First-principles data

RbBe2(BO3)F2 (R-3c) / r2SCAN shifted to the HSE06 gap / onset of direct absorption at 1 per μm: 8.60 eV / calculated onset above band gap: 0.67 eV / onset of direct absorption at 10 per μm: 9.70 eV / direct absorption at 589 nm: 0.00 per μm / efficiency of an ideal solar cell 0.5 μm thick by direct absorption: 0.0 %
MoNiPd (Imm2) / r2SCAN / mean interband ε2 from 800 to 2500 nm: 47
TlAgThBr$_{6}$ (P$\bar{3}$1c) / r2SCAN+rVV10 / mean Bader charge (Tl): 0.72 e / mean Bader charge (Ag): 0.54 e / mean Bader charge (Th): 2.46 e / mean Bader charge (Br): -0.62 e
La3Pt2Ga9 (Immm) / r2SCAN / formation energy: -0.8 eV/atom
Ba$_{2}$YTiO$_{6}$ (Fm$\bar{3}$m) / r2SCAN / reflectance (450 nm): 11 % / reflectance (550 nm): 10 % / reflectance (633 nm): 9 % / reflectance (650 nm): 9 %
CaZrIr$_{2}$ (P4/mmm) / r2SCAN / nearest neighbours (Zr–Ir): 2.77 Å / nearest neighbours (Ca–Ir): 3.06 Å
sodium yttrium sulfide (R$\bar{3}$m) / r2SCAN shifted to the HSE06 gap / onset of direct absorption at 1 per μm: 4.17 eV / calculated onset above band gap: 0.91 eV / onset of direct absorption at 10 per μm: 4.20 eV / direct absorption at 589 nm: 0.00 per μm / efficiency of an ideal solar cell 0.5 μm thick by direct absorption: 0.0 %
Ti3Rh2In3 (P-62m) / r2SCAN / bulk modulus: 136 GPa
NaNiAl3Cl12 (P21/c) / r2SCAN+U+rVV10 / mean Bader charge (Na): 0.90 e / mean Bader charge (Ni): 1.17 e / mean Bader charge (Al): 2.46 e / mean Bader charge (Cl): -0.79 e
Ca2FeTa2O8 (C2/c) / r2SCAN+U / elastic constant (C11): 141 GPa / elastic constant (C12): 73.6 GPa / elastic constant (C13): 75.1 GPa / elastic constant (C22): 135 GPa / elastic constant (C23): 107 GPa / elastic constant (C33): 260 GPa
Pa$_{2}$AmO$_{7}$ (R$\bar{3}$m) / r2SCAN / electron effective mass: 11.00 m_e
K$_{2}$UO$_{3}$S (Immm) / HSE06 / calculated band gap: 3.1 eV